Calculated properties

Compound  Space group  Case  Method  Result
(010)-oriented CuGe$_{2}$As$_{3}$ surface  Imm2, #44  5.9 Å thick film  HISS+SOC  DOS within ~0.2 eV of E$_{F}$ 0.171 states/eV per atom
RbFeS$_{2}$ (rubidium iron sulfide)  C2/c, #15  (001) surface, 4.8 Å thick film  PBEsol  ionization potential 4.46 eV
NbIr intermetallic  Pmma, #51  Ti$_{\mathrm{Nb}}$ center (site 2 of 2), 1/12 substitution  vdW-DF-cx  DOS within ~0.4 eV of E$_{F}$ 0.863 states/eV per atom
Y$_{4}$Ru$_{6}$SiGe$_{9}$  P-1, #2  two solute atoms near each other  PBEsol  pair association energy (negative favors association) -0.004 eV